Simulation summary

SnGe in C2/m / SCAN / calculated band gap: 0.00 eV
hexagonal sodium palladium boride NaPd$_3$B in P6/mmm / HSE / calculated band gap: 0.00 eV
trigonal HfCrSi$_2$C$_4$ in P3m1, lattice fixed to that of HfMoSi$_2$C$_4$ / r2SCAN+SOC (remark: doubtful: the gap is so narrow that the bands may be crossed or inverted) / calculated band gap: 0.02 eV
RuGa2 in Fddd / HSE / calculated band gap: 0.60 eV [experiment: optical gap 0.85 eV (298 K)]
tetragonal ordered CdS$_{0.4}$Se$_{0.6}$ in I-4m2 / HSE / calculated band gap: 1.71 eV
hexagonal ordered Hf$_{0.5}$Ti$_{0.5}$B$_2$ in P6/mmm, superlattice with 1/1 periodicity / HSE / calculated band gap: 0.00 eV
tetragonal intermetallic Nb$_7$Au in P4/mmm / r2SCAN+SOC / calculated band gap: 0.00 eV
tetragonal Na$_2$CdOTe in P4/mmm / HSE / calculated band gap: 0.46 eV
orthorhombic lead tin sulfide Pb$_2$SnS$_3$ in Immm / HSE12s / calculated band gap: 0.26 eV
cubic potassium tantalum ruthenium oxide K$_2$TaRuO$_6$ in Fm-3m / HSE (remark: not the ground state; doubtful) / calculated band gap: 1.05 eV
tetragonal InAl$_2$BN$_4$ in P-42m, at 5 gigapascals / r²SCAN / calculated band gap: 2.66 eV
orthorhombic SrGa$_2$S$_2$Se$_2$ in Cccm / HSE12 / calculated band gap: 3.59 eV
tetragonal francium rubidium hydride Fr$_2$RbH$_3$ in I4/mmm, (100)-plane biaxial strain: -1% / HSE / calculated band gap: 3.04 eV
rhombohedral Ba$_2$BiSbO$_6$ / PBEsol+D3(BJ) / calculated band gap: 1.69 eV
cubic cesium rubidium sulfide CsRbS in F-43m / HSE / calculated band gap: 2.85 eV
orthorhombic magnesium zinc tin oxide MgZn$_2$Sn$_3$O$_6$ in Fmm2 / r²SCAN / calculated band gap: 1.90 eV